First-principles data

Compound, Case, Method, Remark, Result
formation of Al(C2H4)(C2H5)2 and H2O from Al(C2H5)3 and OH via gas-phase abstraction, -, transition-state theory with Eckart tunneling on ωB97M-V//ωB97X-D3(BJ), "in ωB97M-V at 300 °C it's limited by collisions, so only an upper bound; overstated, as the saddle lies below the reactants; the pair may be trapped as a complex", "log10 of the reaction probability per collision (100 °C, high-pressure limit) 0.0; log10 of the reaction probability per collision (200 °C, high-pressure limit) 0.0; log10 of the reaction probability per collision (300 °C, high-pressure limit) 0.0; log10 of the reaction probability per collision (400 °C, high-pressure limit) 0.0"
methylated a-SiO2 (SiOCH model) with 2.8 Si-CH3 and 1.4 OH per nm², "reaction O-H* + Ta(NtBu)(NMe2)3 → O-Ta(NtBu)(NMe2)2* + HNMe2 (Ta(NtBu)(NMe2)3 = (tert-butylimido)tris(dimethylamido)tantalum), 10 Pa gas pressure, 1.45 nm² cell", transition-state theory on r2SCAN+rVV10, this method missed its lab check on sticking probabilities; an upper limit; no saddle was found; one patch of a glass that a learned potential made; the slab may have a lower form, log10 of the reaction probability per collision (250 °C) 0.0
gas-phase abstraction Cu(iPr-amd) + Cl → Cu(CH3CH(CH3)NC(CH3)NC(CH3)CH3) + HCl, "iPr-amd: N,N'-diisopropylacetamidinate", transition-state theory with Eckart tunneling on ωB97M-V//ωB97X-D3(BJ), "not checked against measurements; in ωB97M-V at 300 °C it's limited by collisions, so only an upper bound; overstated, as the saddle lies below the reactants; the pair may be trapped as a complex", "log10 of the reaction probability per collision (100 °C, high-pressure limit) 0.0; log10 of the reaction probability per collision (200 °C, high-pressure limit) 0.0; log10 of the reaction probability per collision (300 °C, high-pressure limit) 0.0; log10 of the reaction probability per collision (400 °C, high-pressure limit) 0.0"
the gas-phase protolysis PtCl2(CO)2 + HI → PtClI(CO)2 + HCl, -, transition-state theory with Eckart tunneling on ωB97M-V//ωB97X-D3(BJ), this method missed its lab check on rates, "log10 of the reaction probability per collision (100 °C, high-pressure limit) -12.0; log10 of the reaction probability per collision (200 °C, high-pressure limit) -10.3; log10 of the reaction probability per collision (300 °C, high-pressure limit) -9.1; log10 of the reaction probability per collision (400 °C, high-pressure limit) -8.3"
bare a-HfO2, "reaction MoOCl4 → MoOCl3* + Cl*, 10 Pa gas pressure, 1.19 nm² cell", transition-state theory on ωB97M-V//r2SCAN+rVV10, r2SCAN+rVV10 missed its lab check on sticking probabilities; an upper limit; no saddle was found; one patch of a glass that a learned potential made, log10 of the reaction probability per collision (250 °C) 0.0
the gas-phase insertion MoO2I2 + SiCl2 → MoO2(SiCl2I)I, -, transition-state theory with Eckart tunneling on ωB97M-V//ωB97X-D3(BJ), "this method missed its lab check on rates; a lower saddle may exist; overstated, as the saddle lies below the reactants; may be far slower at low pressure", "log10 of the reaction probability per collision (100 °C, high-pressure limit) 0.0; log10 of the reaction probability per collision (200 °C, high-pressure limit) -0.1; log10 of the reaction probability per collision (300 °C, high-pressure limit) -0.6; log10 of the reaction probability per collision (400 °C, high-pressure limit) -1.4"
clean Ir(111) surface, "reaction RuO4 → RuO3* + O*, 10 Pa gas pressure, 1.02 nm² cell", transition-state theory on rev-vdW-DF2//r2SCAN+rVV10, "this method missed its lab check on sticking probabilities; a higher saddle may lie on the way; a lower, reacted state exists; an upper limit; no saddle was found", log10 of the reaction probability per collision (250 °C) 0.0
bare TiN(100), "reaction [C4H9O3P]H* + Ru(EtCp)2 → [C4H9O3P]Ru(EtCp)* + EtCpH (Ru(EtCp)2 = bis(ethylcyclopentadienyl)ruthenium) at a full inhibitor layer of butylphosphonic acid (bound by BuPO3H2 → PC4H10O3* + ½ H2; 5.6 per nm²), 1.78 nm² cell, gas at 10 Pa", transition-state theory on optB88-vdW//r2SCAN+rVV10, "not checked against measurements; from a constrained structure, not a true saddle; with estimated vibrations", log10 of the reaction probability per collision (250 °C) -88.7
ligand-exchange pathway from VOCl3 + Zn(C2H5)2 to VO(C2H5)Cl2 + Zn(C2H5)Cl in the gas phase, -, transition-state theory with Eckart tunneling on ωB97M-V//ωB97X-D3(BJ), not checked against measurements, "log10 of the reaction probability per collision (100 °C, high-pressure limit) -8.4; log10 of the reaction probability per collision (200 °C, high-pressure limit) -7.9; log10 of the reaction probability per collision (300 °C, high-pressure limit) -7.6; log10 of the reaction probability per collision (400 °C, high-pressure limit) -7.4"
addition reaction MoO2F2 + SiH2Cl2 → MoO(SiH2ClO)ClF2 in the gas phase, -, transition-state theory with Eckart tunneling on ωB97M-V//ωB97X-D3(BJ), not checked against measurements; may be far slower at low pressure, "log10 of the reaction probability per collision (100 °C, high-pressure limit) -13.8; log10 of the reaction probability per collision (200 °C, high-pressure limit) -12.1; log10 of the reaction probability per collision (300 °C, high-pressure limit) -11.0; log10 of the reaction probability per collision (400 °C, high-pressure limit) -10.2"
formation of ZnCl and SiH3Cl from ZnCl2 and SiH3 via gas-phase abstraction, -, transition-state theory with Eckart tunneling on ωB97M-V//ωB97X-D3(BJ), -, "log10 of the reaction probability per collision (100 °C, high-pressure limit) -4.2; log10 of the reaction probability per collision (200 °C, high-pressure limit) -4.0; log10 of the reaction probability per collision (300 °C, high-pressure limit) -3.8; log10 of the reaction probability per collision (400 °C, high-pressure limit) -3.7"
the gas-phase protolysis WCl5 + HI → WCl4I + HCl, -, transition-state theory with Eckart tunneling on ωB97M-V//ωB97X-D3(BJ), this method missed its lab check on rates; strong spin-orbit coupling is left out, "log10 of the reaction probability per collision (100 °C, high-pressure limit) -7.2; log10 of the reaction probability per collision (200 °C, high-pressure limit) -6.5; log10 of the reaction probability per collision (300 °C, high-pressure limit) -6.0; log10 of the reaction probability per collision (400 °C, high-pressure limit) -5.6"
the gas-phase protolysis WOF4 + CH3OH → WO(CH3O)F3 + HF, -, transition-state theory with Eckart tunneling on ωB97M-V//ωB97X-D3(BJ), this method missed its lab check on rates, "log10 of the reaction probability per collision (100 °C, high-pressure limit) -4.8; log10 of the reaction probability per collision (200 °C, high-pressure limit) -4.8; log10 of the reaction probability per collision (300 °C, high-pressure limit) -4.8; log10 of the reaction probability per collision (400 °C, high-pressure limit) -4.8"
the gas-phase abstraction Nb(CH3)3Cl2 + H → Nb(CH3)3Cl + HCl, -, transition-state theory with Eckart tunneling on ωB97M-V//ωB97X-D3(BJ), not checked against measurements, "log10 of the reaction probability per collision (100 °C, high-pressure limit) -5.6; log10 of the reaction probability per collision (200 °C, high-pressure limit) -4.8; log10 of the reaction probability per collision (300 °C, high-pressure limit) -4.3; log10 of the reaction probability per collision (400 °C, high-pressure limit) -3.8"
the gas-phase silylation Al(CH3CH(CH3)O)(CH3)2 + SiH4 → Al(CH3CH(CH3)O)(SiH3)(CH3) + CH4, -, transition-state theory with Eckart tunneling on ωB97M-V//ωB97X-D3(BJ), not checked against measurements, "log10 of the reaction probability per collision (100 °C, high-pressure limit) -26.0; log10 of the reaction probability per collision (200 °C, high-pressure limit) -21.6; log10 of the reaction probability per collision (300 °C, high-pressure limit) -18.6; log10 of the reaction probability per collision (400 °C, high-pressure limit) -16.4"
gas-phase formation of Ir(SiH3)Cl2 and SiH3Cl from IrCl3 and Si2H6 by silylation, -, transition-state theory with Eckart tunneling on ωB97M-V//ωB97X-D3(BJ), "not checked against measurements; overstated, as the saddle lies below the reactants; strong spin-orbit coupling is left out", "log10 of the reaction probability per collision (100 °C, high-pressure limit) 0.0; log10 of the reaction probability per collision (200 °C, high-pressure limit) -0.5; log10 of the reaction probability per collision (300 °C, high-pressure limit) -1.2; log10 of the reaction probability per collision (400 °C, high-pressure limit) -1.8"
ligand-exchange pathway from TiCl4 + Si2H6 to TiHCl3 + SiH3SiH2Cl in the gas phase, -, transition-state theory with Eckart tunneling on ωB97M-V//ωB97X-D3(BJ), not checked against measurements, "log10 of the reaction probability per collision (100 °C, high-pressure limit) -20.9; log10 of the reaction probability per collision (200 °C, high-pressure limit) -17.4; log10 of the reaction probability per collision (300 °C, high-pressure limit) -15.1; log10 of the reaction probability per collision (400 °C, high-pressure limit) -13.4"
ligand-exchange pathway from SiHCl3 + Al(C2H5)3 to SiCl3CH2CH3 + AlH(C2H5)2 in the gas phase, -, transition-state theory with Eckart tunneling on ωB97M-V//ωB97X-D3(BJ), not checked against measurements, "log10 of the reaction probability per collision (100 °C, high-pressure limit) -17.4; log10 of the reaction probability per collision (200 °C, high-pressure limit) -15.2; log10 of the reaction probability per collision (300 °C, high-pressure limit) -13.7; log10 of the reaction probability per collision (400 °C, high-pressure limit) -12.7"
amorphous TiO2 with 4.1 OH/nm², "reaction O-H* + Ti(NMe2)4 → O-Ti(NMe2)3* + HNMe2 (Ti(NMe2)4 = tetrakis(dimethylamido)titanium), 10 Pa gas pressure, 1.46 nm² cell", transition-state theory on rev-vdW-DF2//r2SCAN+rVV10, this method missed its lab check on sticking probabilities; an upper limit; no saddle was found; one patch of a glass that a learned potential made, log10 of the reaction probability per collision (250 °C) 0.0
ligand-exchange pathway from InF3 + Si2H6 to InHF2 + SiH3SiH2F in the gas phase, -, transition-state theory with Eckart tunneling on ωB97M-V//ωB97X-D3(BJ), "not checked against measurements; overstated, as the saddle lies below the reactants", "log10 of the reaction probability per collision (100 °C, high-pressure limit) -3.0; log10 of the reaction probability per collision (200 °C, high-pressure limit) -3.3; log10 of the reaction probability per collision (300 °C, high-pressure limit) -3.6; log10 of the reaction probability per collision (400 °C, high-pressure limit) -3.7"
gas-phase reaction Mo(cyclo[CH2CHCHCHCHCHCH])(CO)2 + C6H5OH → MoH(cyclo[CH2CHCHCHCHCHCH])(OC6H5)(CO)2, "second reactant: a molecular model of a phenolic hydroxyl; surface modeled: an oxidised carbon mask, or a resist", transition-state theory with Eckart tunneling on ωB97M-V//ωB97X-D3(BJ), not checked against measurements, "log10 of the reaction probability per collision (100 °C, high-pressure limit) -7.1; log10 of the reaction probability per collision (200 °C, high-pressure limit) -7.1; log10 of the reaction probability per collision (300 °C, high-pressure limit) -7.0; log10 of the reaction probability per collision (400 °C, high-pressure limit) -6.9"
gas-phase protolysis Pt(CH3)2(cod) + N2H4 → Pt(NH2NH)(CH3)(cod) + CH4, "cod: 1,5-cyclooctadiene", transition-state theory with Eckart tunneling on ωB97M-V//ωB97X-D3(BJ), this method missed its lab check on rates, "log10 of the reaction probability per collision (100 °C, high-pressure limit) -26.0; log10 of the reaction probability per collision (200 °C, high-pressure limit) -21.9; log10 of the reaction probability per collision (300 °C, high-pressure limit) -19.1; log10 of the reaction probability per collision (400 °C, high-pressure limit) -17.1"
bare Mo(110), "reaction MoOCl4 → MoOCl3* + Cl* at a full inhibitor layer of acetic acid (bound by AcOH → C2H3O* + O* + ½ H2; 3.9 per nm²), 1.54 nm² cell, gas at 10 Pa", transition-state theory on r2SCAN+rVV10, "not checked against measurements; from a constrained structure, not a true saddle; with estimated vibrations", log10 of the reaction probability per collision (400 °C) 0.0
bare W(110), "reaction Mo(C6H6)2 → C12H11Mo* + H* (by C-H scission) at a full inhibitor layer of aniline (bound by aniline → C6H6N* + ½ H2; 2.0 per nm²), less one molecule per cell,, 1.48 nm² cell, gas at 10 Pa", transition-state theory on r2SCAN+rVV10, not checked against measurements; a structure isn't fully relaxed; an unconfirmed saddle; with estimated vibrations, log10 of the reaction probability per collision (250 °C) 0.0